Simulation summary

At the r²SCAN+rVV10+SOC level, trigonal Al3InAs3Sb (space group P3m1, No. 156) shows an average electron effective mass of 0.11 m₀. At the DFT-r2SCAN level, orthorhombic NiNb (space group Pmma, No. 51) shows a cell parameter a of 4.366 angstrom, a unit cell dimension b of 2.698 angstrom, a unit cell dimension c of 4.765 angstrom, a D_calc of 8.967 g/cm3, an average nearest-neighbor distance of 2.619 angstrom and an average distance from Ni to its 12 nearest neighbors of 2.696 angstrom. According to DFT-r2SCAN, Zr substituting for La in LaIrPdAs2 (space group P4/nmm) (1 in 8) has a DOS near E_F (about ±0.4 eV) of 0.399 states/eV per atom. According to DFT (LDA), the (010) surface plane of orthorhombic Ru3TiP2 (space group Pmc21, No. 26) (d_slab = 13.6 Å) (remark: doubtful: the average over energy may be far from the value at the Fermi level itself, and can even change the other way) has a DOS near E_F (about ±0.2 eV) of 0.513 states/eV per atom. At the vdW-DF2 level, the (010) surface plane of orthorhombic AlNiCa (space group Pbcm, No. 57) (d_slab = 7.5 Å) (remark: doubtful: it includes the strain energy of another functional's geometry) shows a surface energy σ of 1.00 J m⁻². At the DFT-r2SCAN level, a neutral Nb antisite on the Ti site (site 1 of 3) in orthorhombic Ti3NbO8 (space group Pmm2, No. 25) (24-atom host supercell) shows a DOS near E_F (about ±0.4 eV) of 0.528 states/eV per atom. According to DFT-HSE06, a (100) slab of NbTa6 (~10 Å thick ({210} of the parent cubic lattice), outermost Ta replaced by V) has a calculated band gap E_g of 0.00 eV. At the HSEsol level, cubic NiRuY2 (space group Fm-3m, No. 225) shows a calculated band gap E_g of 0.00 eV. At the PBEsol+DMFT level, the (11-20) surface plane of trigonal NiSrTeO6 (space group P312, No. 149) (d_slab = 7.5 Å) shows a long-time d-shell moment in the paramagnet (maximum over sites) of 0.035 μB and a maximum instantaneous local moment of a d shell of 1.194 μB. At the PET-MAD-S 1.6 (machine-learned potential) level, a 2D sheet of orthorhombic La2SeSTe4 (space group Amm2, No. 38) (1-layer) (remark: doubtful: it includes the strain energy of another functional's geometry) shows an enthalpy of formation of -1.45 eV/atom. At the DFT-PBEsol level, monoclinic Sb2Se3 (space group P21/m, No. 11) shows an enthalpy of formation of -0.22 eV/atom. When Sb2Se3 (Pnma) is measured, the formation enthalpy is -127.7 kJ/mol (298 K). At the TASK level, the (100) surface plane of tetragonal Ir2USi2 (space group P4/nmm, No. 129) (d_slab = 4.1 Å) (remark: not the ground state; doubtful) shows a vacuum work function of 3.29 eV. At the AM05 level, the neutral Sc vacancy (site 2 of 2) in rhombohedral VTiSc2O6 (space group R3, No. 146) (40-atom cell, chemical potentials of the pure elements) (remark: not the ground state; doubtful: it includes the strain energy of another functional's geometry) shows an E_form of 4.46 eV. According to HISS, the (10-10) surface of Ca2Mg3Ag (space group P63/mmc) (15.8 Å film) (remark: doubtful: it includes the strain energy of another functional's geometry) has a surface energy σ of 0.67 J m⁻². According to DFT-HSE06, the (110) surface of MgSc2Mn (space group P4/mmm) (6.7 Å film) has a calculated band gap E_g of 0.00 eV. At the AK13 level, Al4GaN3As2 (space group P1) shows an average electron effective mass of 0.38 m₀. At the SCAN level, YbPdIr (space group Imma) shows a DOS near E_F (about ±0.4 eV) of 0.500 states/eV per atom. According to DFT-r2SCAN, the (10-10) surface plane of hexagonal Na3P (d_slab = 8.5 Å) has an average nearest-neighbor distance of 2.694 angstrom, a height difference between the highest and lowest nuclei in the film of 7.321 angstrom and a smallest interatomic separation of 2.616 angstrom. According to DFT-r2SCAN, trigonal Ta2LaBa3O9 (space group P-3m1, No. 164) has a DOS near E_F (about ±0.4 eV) of 0.215 states/eV per atom. At the DFT (LDA) level, a 2D sheet of hexagonal Ga2TeSe (space group P63mc, No. 186) (number of layers: 3) shows an average electron effective mass of 0.14 m₀. According to DFT-HSE06, the (10-11) surface plane of rhombohedral Ag6Pd7 (space group R-3m, No. 166) (d_slab = 4.4 Å) (remark: doubtful: it includes the strain energy of another functional's geometry) has a surface energy σ of 1.06 J m⁻². According to AK13, an I atom occupying a Se lattice site in monoclinic PdK2Se2 (space group C2/m, No. 12) (site fraction 1/14) has a calculated largest E_g near the Fermi energy of 1.224 eV and a calculated highest occupied to lowest unoccupied eigenvalue gap of 0.000 eV. At the rev-vdW-DF2 level, Bi substituting for Sb in Ga4GeSb2Te (space group I-42m) (1 in 10) (remark: doubtful: it includes the strain energy of another functional's geometry) shows an energy of substitution of 0.41 eV. At the DFT-r2SCAN level, rhombohedral Rh4As4Te3Se (space group R3, No. 146) shows an enthalpy of formation of -0.57 eV/atom. According to DFT-HSE06, orthorhombic Cu4AgNi3 (space group Pmm2, No. 25) (remark: doubtful) has a cell volume per atom of 12.8 A^3/atom. At the DFT-PBEsol level, an O atom occupying a C lattice site (next to 3 Ti and 3 V) in monoclinic V3Ti5C2N2 (space group Cm, No. 8) (site fraction 1/4) shows a DOS near E_F (about ±0.4 eV) of 0.636 states/eV per atom. According to DFT-PBEsol, a Zn atom occupying a Fe lattice site in tetragonal Fe2LaKO6 (space group P4/mmm, No. 123) (site fraction 1/8) has an energy of substitution of 0.93 eV. According to N12, the neutral As vacancy (site 3 of 6) in triclinic GaIn6As6Sb (space group P1, No. 1) (28-atom cell, chemical potentials of the pure elements) has an E_form of 2.45 eV. According to AM05, a neutral Ca interstitial in α-CaB2H8 (space group Fddd) (44-atom cell) (remark: doubtful) has a net spin magnetic moment per cell of 0.444 μB and a maximum site-projected spin moment of 0.086 μB. At the DFT-PBEsol level, the (001) surface plane of tetragonal GaCo8 (space group I4/mmm, No. 139) (d_slab = 3.5 Å) shows a net spin moment of 1.53 Bohr magnetons per atom. According to DFT-HSE06, neutral interstitial Li in rhombohedral AlAg2NaF6 (space group R-3, No. 148) (30-atom cell, chemical potentials of the pure elements) (remark: doubtful: it includes the strain energy of another functional's geometry) has an E_form of 0.04 eV. According to DFT-r2SCAN, the (11-20) surface plane of hexagonal GaNiV (space group P63/mmc, No. 194) (d_slab = 6.2 Å) has a vacuum work function of 5.03 eV.